Formula	Space group	Theory	Remark	Result
ZnHfN2	P3m1	HSE	-	calculated lowest direct bandgap 3.73 eV; bandgap calculated with spin–orbit coupling (SOC) 3.30 eV
CaMnSiO₅	C2/c	HSE	-	calculated lowest direct bandgap 3.43 eV
(NH₄)₃RbSn₄Cl₁₂	P1	HSE	-	calculated lowest direct bandgap 4.29 eV; bandgap calculated with spin–orbit coupling (SOC) 4.16 eV
Hg3ZnS4	Cmcm	HSE	-	calculated lowest direct bandgap 1.12 eV
Ca3GeO4(O2)	Cmc21	HSE	-	calculated lowest direct bandgap 4.40 eV; bandgap calculated with spin–orbit coupling (SOC) 4.39 eV
BaBe₄SnO₇	P6₃mc	HSE	-	calculated lowest direct bandgap 6.29 eV; bandgap calculated with spin–orbit coupling (SOC) 6.19 eV
ScVO3	R-3	HSE	-	calculated lowest direct bandgap 2.78 eV
Ag₂GeO₃	I4/m	HSE	-	calculated lowest direct bandgap 1.71 eV
SrBe₄SnO₇	F4̄3m	HSE	-	calculated lowest direct bandgap 6.02 eV; bandgap calculated with spin–orbit coupling (SOC) 6.02 eV
BiMg₂SbAs₂Br₄	R3m	HSE06+D3	-	calculated lowest direct bandgap 1.71 eV; bandgap calculated with spin–orbit coupling (SOC) 1.05 eV; crystallographic density D_x 5.15 g/cm³; formation energy with respect to competing phases 84 meV atom⁻¹
CaAl2O4	Pnma	HSE	-	calculated lowest direct bandgap 5.97 eV
Tb₂ZnS₄	Pnma	HSE	4f levels left out	calculated lowest direct bandgap 3.30 eV